Computed values

With PET-MAD-S 1.6 (machine-learned potential), we obtain for TiVCSi (space group Pmm2) a ΔH$_f$ of -0.34 eV/atom.

With DFT (r2SCAN), we obtain for Au2GaAlSe4 (space group I-42m) a ΔH$_f$ of -0.44 eV/atom.

Calculations on Bi2Te3-type In2Te3 (space group R-3m) (+2.4% uniaxial strain along [0001], other dimensions held) with r2SCAN+D3(BJ) yield a density of states N(E) averaged over approximately E$_F$ ± 0.2 eV of 0.265 states/eV per atom, an energy relative to the unstrained structure of 1.607 meV atom⁻¹ and a uniaxial stress (+ tensile, − compressive) of 0.661 GPa.

Calculations on W$_2$TaMo$_3$ (space group P2/m) with DFT (PBEsol) yield a density of states N(E) averaged over approximately E$_F$ ± 0.2 eV of 0.424 states/eV per atom, a Voigt–Reuss–Hill shear modulus of 129.4 GPa, a Hill-averaged Young's modulus of 336.7 GPa, an unscreened plasma energy averaged over polarisation directions of 7.329 eV, a bulk resistivity × MFP, directional mean of 8.326 10⁻¹⁶ Ω m² and a Poisson's ratio from the Hill-averaged bulk and shear moduli of 0.301.

Calculations on ScLiZnAl (space group F$\bar{4}$3m) with DFT (r2SCAN) yield a density of states N(E) averaged over approximately E$_F$ ± 0.2 eV of 0.350 states/eV per atom and a mean magnitude of the group velocity on the Fermi surface of 6.252 10⁵ m/s.

Calculations on CoP$_2$O$_6$ (space group P$\bar{3}$1m) with EV93 (remark: not the ground state) yield a magnetization M of 0.33 μB/atom.

With MACE-MPA-0 (machine-learned potential), we obtain for Cs$_4$Cu$_3$Ag (space group Pmm2) a Θ$_D$ (elastic) of 110.5 K.

Calculations on B2 MnPd (-1.2% biaxial strain in the (001) plane) with PBEsol+DMFT (remark: not the ground state) yield a maximum dynamically screened moment of a d shell in the paramagnetic state of 3.989 μ_B and a maximum instantaneous local moment of a d shell of 4.064 μ_B.

With optB88-vdW, we obtain for marcasite-type RuN$_2$ (remark: without LO-TO splitting) a highest optical phonon frequency at Γ of 944 1/cm.

With rVV10, we obtain for TeSe2 (space group C2) (remark: doubtful: it relaxed to a cell whose proportions differ from the given one's by over 8%; without LO-TO splitting) a highest optical phonon frequency at Γ of 167 1/cm.

With DFT (PBEsol), we obtain for Be$_2$HgSSe$_2$ (space group Cmc2$_1$) a lowest zone-center optical phonon frequency (negative if imaginary) of 42.51 1/cm, a relative permittivity ε$_r$ (electronic contribution, averaged over directions) of 7.377 and an orientationally averaged refractive index in the long-wavelength limit of 2.716.

Calculations on TiSn$_2$S$_3$Se$_3$ (space group R3) with r2SCAN+D3(BJ) yield an a-axis length of 6.399 Å, a length of lattice vector c of 18.08 Å, a theoretical density of 4.806 g/cm3 and a mean NN distance of 2.524 Å.